{"compound": "Si5Sn", "space_group": "I-4m2", "method": "TASK", "electron band mass [m_0]": 0.29}
{"compound": "CdHg2STe3Zn", "space_group": "Amm2", "method": "HSE06", "electron band mass [m_0]": 0.07}
{"compound": "BaF8PbSn2", "space_group": "Imm2", "method": "WC", "electron band mass [m_0]": 1.25}
{"compound": "AsInO4", "space_group": "Cmcm", "method": "TASK", "electron band mass [m_0]": 0.34}
{"compound": "Mg4SSeTe2", "space_group": "R3m", "method": "r2SCAN", "electron band mass [m_0]": 0.24}
{"compound": "CsRbSn2O3", "space_group": "C2", "method": "TM", "electron band mass [m_0]": 1.01}
{"compound": "KNa3C4N4", "space_group": "Fmm2", "method": "PBEsol", "remark": "doubtful", "electron band mass [m_0]": 2.10}
{"compound": "TaIrSi", "space_group": "F-43m", "method": "r2SCAN", "electron band mass [m_0]": 0.27}